[DD-PBE0 on HSE06 geometries] α-quartz O₂Si, As_Si-Ge_Si associate, charge 0, spin 1/2, about C1 symmetry, nucleus: As with 4 O at 1.73 to 1.86 Å, part of the defect and with the most spin (remark: this charge is never the stable one): arsenic-75 quadrupolar coupling constant CQ = -107 MHz, N↑ − N↓ in the atom's Voronoi cell = 0.369 electrons
[PBEsol on HSE06 geometries] zinc-blende AsGa, F_As defect, charge +1, spin 1/2, about Cs symmetry, nucleus: As with 4 Ga at 2.45 to 2.48 Å, 2.48 Å from the atom with the most spin (remark: this charge is never the stable one): arsenic-75 quadrupolar coupling constant CQ = 22.6 MHz, N↑ − N↓ in the atom's Voronoi cell = 0.035 electrons
[DFT-HSE06] monoclinic ZrO2 (space group P21/c), As on O's site, charge +2, spin 1/2, on the O site with 3 Zr at a mean 2.09 Å, about C1 symmetry, nucleus: As with 1 O at 1.90 Å and 3 Zr at 2.58 to 2.86 Å, part of the defect and with the most spin (remark: this charge is never the stable one): arsenic-75 quadrupolar coupling constant CQ = -364 MHz, nuclear quadrupole coupling asymmetry η = 0.78, N↑ − N↓ in the atom's Voronoi cell = 0.516 electrons, s-orbital spin population in the atom's PAW sphere = 0.013 electrons, p-projected spin magnetization within the atom's PAW sphere = 0.292 electrons, atomic d spin population ρd (PAW sphere) = 0.010 electrons